DFT results

formula	symmetry	case	theory	result	observed
copper diselenide(010) surface	Pnnm, orthorhombic	15.3 Å thick layer	GGA-PBEsol	surface energy 0.3 J/m^2	-
B3 N1 P2	Imm2, orthorhombic	neutral antisite P on the B sublattice (next to 2 N), 30-atom supercell, elemental reference states	MACE-MPA-0 (machine-learned potential)	E_form 1.2 eV	-
chalcopyrite copper gallium disulfide	-	-	HSEsol	calculated E_g^dir 2.092 eV	band gap = 2.5 eV (chalcopyrite, 298 K, direct)
NbV3S4Se4	-	sheet	GGA-PBE	density of states within about 0.4 eV of the Fermi energy 0.584 states/eV per atom; near-E_F spin polarization 24.21 %; maximum local spin moment 0.913 μB	-
Ba1 C1 Cl1 N1 S1(010) surface	P21/m, monoclinic	4.6 Å thick layer	HSE06@PBE	ionisation energy 7.2 eV	-
Al5 In1 P6(010) surface	Cm, monoclinic	5.9 Å thick layer	GGA-PBE	EA 5.1 eV	-
ordered Hf0.6Zr0.4S2	C2/m, monoclinic	-	PBE+D3(BJ)	E_form -1.7 eV per atom	-
rock-salt scandium mononitride(001) surface	Fm-3m, cubic	6.8 Å thick layer	GGA-PBE	ionisation energy 3.5 eV	-
ordered Si0.5Ge2.5N4	R-3m, rhombohedral	-	GGA-PBE	calculated energy gap 2.1 eV	-
brookite TiO2	Pbca	(010) surface, 9.3 Å film	HSE	calculated energy gap 4.1 eV	bulk TiO2 (brookite, Pbca): band gap = 3.2 eV
Bi1 Sb1 Se1 Te2	P2/m, monoclinic	isolated sheet, 1 layer thick	PBE+D3(BJ)	ionisation energy 5.1 eV	-
Hf2 S6 Ti1	C2/m, monoclinic	isolated sheet, thickness of 2 layers	HSE	ionisation energy 6.7 eV	-